Formula; Symmetry; Theory; Result
Ba2LaAl2As4; C2/m; r²SCAN+rVV10; "electrons per atom (filled shells, Ba 5p) 6.0; band centre from the Fermi level (filled shells, Ba 5p) -14.76 eV; electrons per atom (filled shells, La 5d) 2.1; electrons per atom (filled shells, La 4f) 0.2; band centre from the Fermi level (filled shells, La 4f) -2.43 eV; electrons per atom (filled shells, Al 3p) 1.8"
C12H15NO4S; P-1; r²SCAN+rVV10; "electrons per atom (filled shells, C 2p) 2.8; band centre from the valence band top (filled shells, C 2p) -4.51 eV; electrons per atom (filled shells, H 1s) 0.7; band centre from the valence band top (filled shells, H 1s) -5.29 eV; electrons per atom (filled shells, O 2p) 4.6; band centre from the valence band top (filled shells, O 2p) -3.74 eV"
PbBi2Te2Se2; R-3m; r²SCAN+rVV10; "electrons per atom (filled shells, Pb 6s) 1.9; band centre from the valence band top (filled shells, Pb 6s) -7.54 eV; electrons per atom (filled shells, Pb 6p) 1.6; electrons per atom (filled shells, Bi 6s) 2.0; band centre from the valence band top (filled shells, Bi 6s) -10.70 eV; electrons per atom (filled shells, Bi 6p) 2.5"
PbAcInCl6; P42nm; r²SCAN+rVV10; "electrons per atom (filled shells, Pb 6s) 2.0; band centre from the valence band top (filled shells, Pb 6s) -6.76 eV; electrons per atom (filled shells, Pb 6p) 1.2; electrons per atom (filled shells, In 5s) 1.9; band centre from the valence band top (filled shells, In 5s) -1.71 eV; electrons per atom (filled shells, In 5p) 0.7"
Zr5AgBi3; P63/mcm; r²SCAN; "electrons per atom (filled shells, Bi 6p) 3.5; band centre from the Fermi level (filled shells, Bi 6p) -3.61 eV"
LaAu2GaAl; P4/nmm; r²SCAN; "electrons per atom (filled shells, La 5d) 2.2; band centre from the Fermi level (filled shells, La 5d) -2.37 eV; electrons per atom (filled shells, La 4f) 0.2; band centre from the Fermi level (filled shells, La 4f) -1.98 eV; electrons per atom (filled shells, Au 5d) 9.5; band centre from the Fermi level (filled shells, Au 5d) -5.29 eV"
CaTi2Al20; Fd-3m; r²SCAN; "electrons per atom (filled shells, Ti 3d) 3.4; band centre from the Fermi level (filled shells, Ti 3d) -1.98 eV; electrons per atom (filled shells, Al 3p) 2.1; band centre from the Fermi level (filled shells, Al 3p) -3.99 eV"
CaLaB5O10; P21/c; r²SCAN; "electrons per atom (filled shells, O 2p) 4.9; band centre from the valence band top (filled shells, O 2p) -2.86 eV"
Ba2Sb2As; Immm; r²SCAN+rVV10; "electrons per atom (filled shells, As 4s) 1.9; band centre from the Fermi level (filled shells, As 4s) -10.27 eV; electrons per atom (filled shells, As 4p) 3.8; band centre from the Fermi level (filled shells, As 4p) -2.33 eV"
Mn3In2Cl8; C2/m; r²SCAN+U+rVV10; "electrons per atom (filled shells, Mn 3d) 5.2; band centre from the valence band top (filled shells, Mn 3d) -3.31 eV; electrons per atom (filled shells, In 5s) 1.9; band centre from the valence band top (filled shells, In 5s) -1.92 eV; electrons per atom (filled shells, In 5p) 0.7; electrons per atom (filled shells, Cl 3p) 5.6"
Zr4C2Bi; R-3m; r²SCAN; "electrons per atom (filled shells, Zr 4d) 2.9; band centre from the Fermi level (filled shells, Zr 4d) -2.52 eV; electrons per atom (filled shells, C 2p) 3.3; band centre from the Fermi level (filled shells, C 2p) -3.43 eV; electrons per atom (filled shells, Bi 6s) 1.7; band centre from the Fermi level (filled shells, Bi 6s) -11.82 eV"
Sc2BiSb; P63/mmc; r²SCAN+rVV10; "electrons per atom (filled shells, Sb 5s) 1.6; band centre from the Fermi level (filled shells, Sb 5s) -9.54 eV; electrons per atom (filled shells, Sb 5p) 4.1; band centre from the Fermi level (filled shells, Sb 5p) -2.69 eV"
Mg8Ir2Ga; C2/m; r²SCAN; "electrons per atom (filled shells, Ir 5d) 8.8; band centre from the Fermi level (filled shells, Ir 5d) -2.35 eV; electrons per atom (filled shells, Ga 4s) 1.7; band centre from the Fermi level (filled shells, Ga 4s) -6.23 eV; electrons per atom (filled shells, Ga 4p) 3.7; band centre from the Fermi level (filled shells, Ga 4p) -2.43 eV"
Mg2In3TiS8; R-3m; r²SCAN; "electrons per atom (filled shells, In 5s) 0.9; band centre from the valence band top (filled shells, In 5s) -7.12 eV; electrons per atom (filled shells, In 5p) 1.5; electrons per atom (filled shells, Ti 3d) 2.5; band centre from the valence band top (filled shells, Ti 3d) -2.36 eV; electrons per atom (filled shells, S 3p) 4.9"
Sr2PdAl4Si3; P-4m2; r²SCAN; "electrons per atom (filled shells, Pd 4d) 9.4; band centre from the Fermi level (filled shells, Pd 4d) -3.66 eV; electrons per atom (filled shells, Al 3p) 2.2; band centre from the Fermi level (filled shells, Al 3p) -4.11 eV; electrons per atom (filled shells, Si 3p) 3.2; band centre from the Fermi level (filled shells, Si 3p) -3.76 eV"
Ca2AgAuBi2; Pm; r²SCAN+rVV10; "electrons per atom (filled shells, Bi 6p) 4.3; band centre from the Fermi level (filled shells, Bi 6p) -2.85 eV"
BaGaUO5; C2/c; r²SCAN+U; "electrons per atom (filled shells, Ba 5p) 5.9; band centre from the valence band top (filled shells, Ba 5p) -11.25 eV; electrons per atom (filled shells, Ga 4s) 0.6; band centre from the valence band top (filled shells, Ga 4s) -6.49 eV; electrons per atom (filled shells, Ga 4p) 0.8; band centre from the valence band top (filled shells, Ga 4p) -3.87 eV"
CaMg(AsO4)F; C2/c; r²SCAN; "electrons per atom (filled shells, As 4s) 0.5; band centre from the valence band top (filled shells, As 4s) -7.63 eV; electrons per atom (filled shells, As 4p) 1.2; band centre from the valence band top (filled shells, As 4p) -4.06 eV; electrons per atom (filled shells, O 2p) 5.1; band centre from the valence band top (filled shells, O 2p) -1.76 eV"
Na3CrV2Se6; C2/m; r²SCAN; "electrons per atom (filled shells, Cr 3d) 4.7; band centre from the valence band top (filled shells, Cr 3d) -2.29 eV; electrons per atom (filled shells, V 3d) 3.6; band centre from the valence band top (filled shells, V 3d) -1.71 eV; electrons per atom (filled shells, Se 4p) 4.9; band centre from the valence band top (filled shells, Se 4p) -2.83 eV"
NaBiSnS3; P21/m; r²SCAN+rVV10; "electrons per atom (filled shells, S 3p) 4.8; band centre from the valence band top (filled shells, S 3p) -2.39 eV"
CsPb(BF4)3; Cm; r²SCAN; "electrons per atom (filled shells, Cs 5p) 6.0; band centre from the valence band top (filled shells, Cs 5p) -3.88 eV; electrons per atom (filled shells, Pb 6s) 1.9; band centre from the valence band top (filled shells, Pb 6s) -3.20 eV; electrons per atom (filled shells, Pb 6p) 0.6; band centre from the valence band top (filled shells, Pb 6p) -2.89 eV"
LaYMgAg; F-43m; r²SCAN; "electrons per atom (filled shells, La 5d) 2.8; band centre from the Fermi level (filled shells, La 5d) -1.46 eV; electrons per atom (filled shells, La 4f) 0.1; band centre from the Fermi level (filled shells, La 4f) -0.93 eV; electrons per atom (filled shells, Y 4d) 2.0; band centre from the Fermi level (filled shells, Y 4d) -1.36 eV"
TaV5C4; C2/m; r²SCAN; "electrons per atom (filled shells, Ta 5d) 3.8; electrons per atom (filled shells, V 3d) 3.8; band centre from the Fermi level (filled shells, V 3d) -2.51 eV; electrons per atom (filled shells, C 2p) 3.3; band centre from the Fermi level (filled shells, C 2p) -4.64 eV"
C7H5BrN2S; P-1; r²SCAN+rVV10; "electrons per atom (filled shells, S 3p) 3.6; band centre from the valence band top (filled shells, S 3p) -3.44 eV; electrons per atom (filled shells, Br 4p) 5.0; band centre from the valence band top (filled shells, Br 4p) -2.54 eV"